| crystal | symmetry | system | functional | result |
|---|---|---|---|---|
| hafnium titanium nitride (Hf$_{2}$Ti$_{3}$N$_{4}$) | P$\bar{3}$m1 | - | DFT-r2SCAN | ρ 8.957 g/cm^3; mean NN distance 2.165 Å; unit-cell parameter a 3.098 Å; c 12.42 Å; mean distance between the Ti site and its first-shell neighbors 2.150 Å |
| Al$_{4}$N$_{3}$P | P3m1 | under 9 GPa | DFT-r2SCAN | calculated energy gap 0.00 eV |